Simulation summary

Formula; Space group; Theory; Ca 3d contribution to N(EF) in states per eV per Ca atom; Zn 3d contribution to N(EF) in states per eV per Zn atom
rhombohedral Ca4Zn3; R-3m; r²SCAN; 0.49; 0.004